DFT results

crystal & symmetry & system & theory & result \\
\hline
MgCl$_2$(0001) (P-3m1)/ZnO(10-10) (P6$_3$mc) junction & - & - & r2SCAN+rVV10 & interface separation energy 0.320 J/m²; shortest interatomic distance across the interface 3.18 Å; interfacial dipole -0.268 eV \\
Ca$_2$HfGeO$_6$ & P2$_1$/c & temperature: 300, carriers: electrons, doping: 19 & r²SCAN & longitudinal elastic constant supplied to AMSET 331 GPa \\
CaF$_2$(110) (Fm-3m)/CaMoO$_4$(001) (I4$_1$/a) junction, fit 3 & - & - & r2SCAN+rVV10 & interface separation energy 0.807 J/m²; shortest interatomic distance across the interface 2.25 Å; interfacial dipole -1.20 eV \\
Ru$_2$Si/Si(100) & - & - & r2SCAN with HSE06 band edges & n-type barrier height 0.690 eV; p-type barrier height 0.429 eV \\